Calculated properties

Within r2SCAN+rVV10, MoCl5 adsorbed on a full inhibitor layer of pyridine (bound by pyridine → C5H4N* + ½ H2; 4.6 per nm²), less one molecule per cell, on pristine Mo(110) (1.54 nm² of surface per supercell) (remark: the adsorbed precursor is ionized, so this holds only at about one per cell) is found to have a shortest Cl–Mo distance between the molecule and the surface (Cl in the molecule, Mo in the surface) of 3.49 angstrom, a height of the precursor Mo atom above the topmost heavy atom of the undisturbed layer of 1.6 angstrom and a Bader charge of the adsorbate of -0.99 e.